DFT results

## Ru2B3 [P63/mmc], neutral H interstitial, 40-atom cell, Ru-rich
r²SCAN+rVV10 results
remark: doubtful: it includes the strain energy of another functional's geometry
formation energy: 1.2 eV

## Sb2BiBrI2 [P21], neutral I interstitial, 36-atom cell, from the pure elements
PBE+D3(BJ) results
formation energy: -0.6 eV

## NiPtF6 [R-3], neutral Pt vacancy, 32-atom cell, from the pure elements
DFT (PBEsol) results
remark: doubtful
formation energy: 4.8 eV

## NiSb2 [Pnnm], neutral Sb interstitial, 24-atom cell, Ni-rich
PET-OMat-S (machine-learned potential) results
formation energy: 2.6 eV

## Sc6InN7 [C2/m], neutral vacancy on the Sc sublattice (site 3 of 3), 42-atom cell, from the pure elements
PET-MAD-S 1.6 (machine-learned potential) results
formation energy: 8.5 eV

## ordered Si0.5Ge0.5 [P6_3mc], neutral vacancy on the Ge sublattice (site 2 of 2), 32-atom cell, Si-rich
DFT (PBEsol) results
formation energy: 2.4 eV

## ordered Ge0.25Si0.75O2 [C2], neutral vacancy on the O sublattice (site 1 of 4), 24-atom cell, from the pure elements
DFT (PBEsol) results
formation energy: 4.9 eV

## MoSi4C5 [P3m1], neutral vacancy on the Mo sublattice, 40-atom cell, from the pure elements
PET-OMat-S (machine-learned potential) results
formation energy: 2.6 eV